Computed values

Formula  Symmetry  Functional  Result  observed
Ca3TaN3  Cmcm  DFT-r2SCAN  crystal density 4.77 g cm⁻³; energy relative to the most stable decomposition products 17 meV per atom; cohesive energy 5.33 eV per atom  -
YNiZn  P-62m  DFT-r2SCAN  crystal density 6.69 g cm⁻³; energy relative to the most stable decomposition products 12 meV per atom; cohesive energy 3.84 eV per atom; DOS at the Fermi level 0.75 per eV per atom  -
Zr3CBi  Cmcm  DFT-PBEsol  crystal density 8.66 g cm⁻³; energy relative to the most stable decomposition products -51 meV per atom; DOS at the Fermi level 0.46 per eV per atom  -
L21 ErCu2In  -  DFT-PBEsol  crystal density 9.96 g cm⁻³; energy relative to the most stable decomposition products 30 meV per atom; DOS at the Fermi level 0.34 per eV per atom  -
La4As3S  Cmmm  r2SCAN+rVV10  crystal density 5.94 g cm⁻³; energy relative to the most stable decomposition products 3 meV per atom; cohesive energy 5.67 eV per atom; DOS at the Fermi level 0.25 per eV per atom  -
Na2Sr3P4  P21/c  r2SCAN+rVV10  crystal density 3.25 g cm⁻³; energy relative to the most stable decomposition products -13 meV per atom; cohesive energy 3.50 eV per atom  -
SrCoRuO3(O2)  P21/c  r2SCAN+U  crystal density 5.51 g cm⁻³; energy relative to the most stable decomposition products 190 meV per atom  -
MgP2  I4_122  DFT-r2SCAN  crystal density 2.21 g cm⁻³; energy relative to the most stable decomposition products 65 meV per atom; cohesive energy 3.30 eV per atom  -
Cs2VAs2  Ibam  r2SCAN+rVV10  crystal density 4.40 g cm⁻³; energy relative to the most stable decomposition products -27 meV per atom; cohesive energy 3.20 eV per atom  -
DyPdZn  P-62m  DFT-r2SCAN  crystal density 9.57 g cm⁻³; energy relative to the most stable decomposition products 11 meV per atom; DOS at the Fermi level 0.69 per eV per atom  -
Sr3Al2O6  R-3c  DFT-r2SCAN  crystal density 4.06 g cm⁻³; energy relative to the most stable decomposition products 18 meV per atom; cohesive energy 5.89 eV per atom  -
PtIn6Ge2O9  Fm-3m  r2SCAN+rVV10  crystal density 7.64 g cm⁻³; energy relative to the most stable decomposition products -25 meV per atom; cohesive energy 4.77 eV per atom  -
YFe10Si2  Immm  DFT-r2SCAN  crystal density 6.94 g cm⁻³; energy relative to the most stable decomposition products 38 meV per atom; cohesive energy 4.81 eV per atom; DOS at the Fermi level 0.59 per eV per atom  -
CaGaP  Pnma  r2SCAN+rVV10  crystal density 3.63 g cm⁻³; energy relative to the most stable decomposition products 12 meV per atom; cohesive energy 3.88 eV per atom; DOS at the Fermi level 0.05 per eV per atom  -
LaSiO3F  P-62c  DFT-r2SCAN  crystal density 4.93 g cm⁻³; energy relative to the most stable decomposition products -5 meV per atom; cohesive energy 6.64 eV per atom  -
Zr3CN2  P-3m1  DFT-r2SCAN  crystal density 7.00 g cm⁻³; energy relative to the most stable decomposition products 14 meV per atom; cohesive energy 7.37 eV per atom; DOS at the Fermi level 0.30 per eV per atom  -
delafossite-type CuTaN2  -  DFT-r2SCAN  crystal density 9.14 g cm⁻³; energy relative to the most stable decomposition products 147 meV per atom; cohesive energy 6.04 eV per atom  -
Sr3Ag2O5  I-4m2  DFT-HSE06  crystal density 5.58 g cm⁻³; energy relative to the most stable decomposition products 125 meV per atom  -
Ag2SnTe2Se  Cmc2_1  DFT-r2SCAN  crystal density 5.85 g cm⁻³; energy relative to the most stable decomposition products 21 meV per atom; cohesive energy 2.86 eV per atom  -
monoclinic PdSe2  -  r2SCAN+rVV10  crystal density 7.17 g cm⁻³; energy relative to the most stable decomposition products -47 meV per atom; cohesive energy 3.61 eV per atom; DOS at the Fermi level 0.04 per eV per atom  PdSe2 (distorted pyrite-type orthorhombic, Pbca): density = 6.77 g/cm³
MgSi16O32  P2/m  DFT-r2SCAN  crystal density 1.98 g cm⁻³; energy relative to the most stable decomposition products 87 meV per atom; cohesive energy 6.32 eV per atom  -
Al5As3Se3  Pmm2  r2SCAN+rVV10  crystal density 3.79 g cm⁻³; energy relative to the most stable decomposition products 8 meV per atom; cohesive energy 4.05 eV per atom  -
Ti2ZnB2  Cmmm  DFT-r2SCAN  crystal density 5.45 g cm⁻³; energy relative to the most stable decomposition products 8 meV per atom; cohesive energy 5.42 eV per atom; DOS at the Fermi level 0.28 per eV per atom  -
ZnSiF6  R-3  DFT-r2SCAN  crystal density 3.90 g cm⁻³; energy relative to the most stable decomposition products -31 meV per atom; cohesive energy 4.54 eV per atom  -